RPBE gives diffusion of the pair of substitutional Ta and a vacancy on Al sites along the Σ5 (310)[001] symmetric tilt grain boundary in L12 Al3Sc (remark: not checked against measurements) a segregation energy relative to the same defect in bulk Al3Sc (negative = favourable) of -2.20 eV.

DFT-r2SCAN gives diffusion of the pair of substitutional Ti and a vacancy on Al sites along the coincidence interface of Al3Sc(111) with Ti-terminated TiN(111) (near-coincidence 1:4 cell, rotated through 0°, TiN layer under -3.4% and -3.4% in-plane strain) (remark: this method missed its lab check; an idealized interface; not relaxed in its magnetic state) a segregation energy relative to the same defect in bulk Al3Sc (negative = favourable) of 0.12 eV.

DFT-r2SCAN predicts that diffusion of the interstitial O along the coincidence interface of Al3Sc(111) with N-terminated WC-type TaN(0001) (near-coincidence 1:4 cell, rotated through 0°, TaN layer under -1.6% and -1.6% in-plane strain) (remark: this method missed its lab check; an idealized interface) has a segregation energy relative to the same defect in bulk Al3Sc (negative = favourable) of -1.20 eV.

RPBE gives diffusion of the interstitial H along the coincidence interface of Al3Sc(111) with Ru(0001) (surface cell ratio 3:13, misorientation 16.1°, Ru strain ε1 = 2.7%, ε2 = 2.7%) (remark: the same calculation in r2SCAN missed its lab check; an idealized interface) a segregation energy relative to the same defect in bulk Al3Sc (negative = favourable) of -0.61 eV.

RPBE predicts that diffusion of the interstitial H along the coincidence interface of Al3Sc(111) with Ti(0001) (surface cell ratio 1:4, misorientation 0°, Ti strain ε1 = -1.6%, ε2 = -1.6%) (remark: the same calculation in r2SCAN missed its lab check; an idealized interface) has a segregation energy relative to the same defect in bulk Al3Sc (negative = favourable) of -1.34 eV.

DFT-r2SCAN gives diffusion of the interstitial H along the coincidence interface of Al3Sc(111) with Si-terminated 3C-SiC(111) (matched at 4:13 surface cells, rotated by 13.9°, SiC strained by 4.1% and 4.1%) (remark: this method missed its lab check; an idealized interface) a segregation energy relative to the same defect in bulk Al3Sc (negative = favourable) of -0.96 eV.